Computed values

| compound | symmetry | case | method | remark | workfunction [eV] |
|---|---|---|---|---|---|
| Cr2SbTe6 | P-31m, trigonal | (11-20) surface, slab thickness = 14.0 Å | HSE06 | not the ground state | 5.2 |
| Ag2PO4 | Fddd, orthorhombic | (001) surface, slab thickness = 8.9 Å | LDA | - | 7.1 |
| RuRhZnSn | F-43m, cubic | (110) surface, slab thickness = 8.7 Å | LDA | - | 5.0 |
| BaCa4Zn | P4/mmm, tetragonal | (110) surface, slab thickness = 5.4 Å | PBEsol | - | 2.7 |
| Hf4MoPd | P4/mmm, tetragonal | (110) surface, slab thickness = 9.4 Å | r²SCAN+D3(BJ) | - | 4.3 |
| Y4ScAu5 | P4/mmm, tetragonal | (110) surface, slab thickness = 4.9 Å | HSE06 | - | 3.4 |
| RuSn | Pm-3m, cubic | (110) surface, slab thickness = 4.5 Å | vdW-DF3-opt1 | - | 4.8 |
| Zr2Sn | P4/nmm, tetragonal | (100) surface, slab thickness = 4.1 Å | PBEsol | - | 3.9 |
| ordered ZrSe1.5Te0.5 | C2/m, monoclinic | isolated sheet, 2 monolayers | vdW-DF-C09 | - | 5.2 |
| Mg6AgAl | I4/mmm, tetragonal | (100) surface, slab thickness = 4.5 Å | PBEsol | doubtful | 3.8 |
| Co2ZnSi | P4/mmm, tetragonal | (110) surface, slab thickness = 7.6 Å | r²SCAN+rVV10 | - | 4.9 |
| TaRh | - | film with its surfaces parallel to the (001) planes, approximately 11 Å in thickness, {0001}-oriented with respect to the parent hexagonal axes | HSE06 | - | 4.5 |
| TiNiSnS3 | - | isolated sheet | PBEsol | - | 4.0 |
| MnAl6Si2 | P-62m, hexagonal | (10-10) surface, slab thickness = 17.7 Å | BEEF-vdW | - | 4.0 |
| Hf2Ni3Cu4 | C2/m, monoclinic | (001) surface, slab thickness = 6.0 Å | SG4 | - | 4.7 |
| AuAg3In8 | Pm-3m | (111) surface, 3.8 Å film | optB88-vdW | - | 4.4 |
| TaW4Mo4 | - | film with its surfaces parallel to the (100) planes, approximately 10 Å thick, indexed in the ordered unit cell, with Cr on the outermost Mo sites | PBEsol | - | 3.9 |
| Pt2AgTe3 | P-3m1 | (0001) surface, 10.3 Å film | PBEsol | doubtful | 4.7 |
| V5Ir | Cmmm | (010) surface, 6.2 Å film | r²SCAN+SOC | - | 4.8 |
| ordered In0.5Ga0.5Te | - | neutral gallium vacancy (V_Ga) in a sheet, 36 atoms per supercell | HSE06 | doubtful | 5.7 |
| PtSnV2Se8 | C2/m, monoclinic | isolated sheet, 1 ML | r²SCAN+D3(BJ) | - | 5.8 |
| Y2Rh2Zn | C2/c, monoclinic | (100) surface, slab thickness = 4.8 Å | HSE12s | - | 2.9 |
| Y3Cu2 | Cmmm | (100) surface, 8.9 Å film | PBEsol | - | 3.2 |
| Mn3Co | P63/mmc, hexagonal | (0001) surface, slab thickness = 7.8 Å | HSE06 | - | 4.8 |